| crystal | system | functional | remark | stable charge state q for any EF in the a-In3GaZn2O8 gap [e] |
|---|---|---|---|---|
| near-interfacial V_O defect containing 2 added F atoms, a-HfO2 on a-In3GaZn2O8 | 0.5 Å deep in a-In3GaZn2O8, measured from interface 2 | r²SCAN | one site in one model; shallow levels aren't counted | 0.00 |
| near-interfacial V_O defect containing 2 added F atoms, a-Al2O3 on a-In3GaZn2O8 | 0.6 Å deep in a-In3GaZn2O8, measured from interface 2 | HSE06 | one site in one model; shallow levels aren't counted | 0.00 |